Simulation summary

We ran PBEsol on In<sub>2</sub>AlAs<sub>2</sub>Sb (space group P3m1) and found that its bulk modulus K is 54 GPa.

When Pt<sub>5</sub>Rh<sub>3</sub> (space group I4/mmm) is calculated with PET-OMAD-S (machine-learned potential), the bulk modulus K is 268 GPa.

We ran PET-OMAD-S+D3(BJ) (machine-learned potential) on AlB<sub>3</sub>P<sub>4</sub> (space group P-43m) and found that its bulk modulus K is 137 GPa.

When Y<sub>4</sub>P<sub>2</sub>S<sub>3</sub> (space group P-43m) is calculated with PBE, the bulk modulus K is 48 GPa.

We ran PET-OMat-S (machine-learned potential) on TiSn<sub>3</sub>S<sub>4</sub>Te<sub>2</sub>Se<sub>2</sub> (space group Cm) and found that its bulk modulus K is 28 GPa.

We ran PBE on Rb<sub>2</sub>CaZnBr<sub>6</sub> (space group Fm-3m) and found that its bulk modulus K is 23 GPa.

When B2 MgAu is calculated with PBEsol, the bulk modulus K is 94 GPa.

We ran GFN1-xTB (tight binding) on CoNiSi<sub>4</sub> (space group P4/mmm) and found that its bulk modulus K is 126 GPa.

When In4Sb2AsP (space group P-42m) is calculated with PBE, the bulk modulus K is 44 GPa.

When Mg2CdZnO4 (space group C2/m) is calculated with PBEsol, the bulk modulus K is 158 GPa.

When YLuAl2O6 (space group R3) is calculated with PBEsol, the bulk modulus K is 185 GPa.

When GaAl<sub>4</sub>P<sub>5</sub> (space group R3m) is calculated with PET-OMAD-S (machine-learned potential), the bulk modulus K is 82 GPa.

We ran PET-MAD-S 1.6 (machine-learned potential) on ZrTiCS (space group R3m) and found that its bulk modulus K is 161 GPa.

When HfTiCl<sub>8</sub> (space group P2) is calculated with PBE+D3(BJ), the bulk modulus K is 12 GPa.

When Si<sub>3</sub>Ge (space group P-4m2) is calculated with PET-OMAD-S (machine-learned potential), the bulk modulus K is 82 GPa.

When Sr<sub>4</sub>CuCoN<sub>4</sub> (space group C2/m) is calculated with MACE-MPA-0 (machine-learned potential), the bulk modulus K is 62 GPa.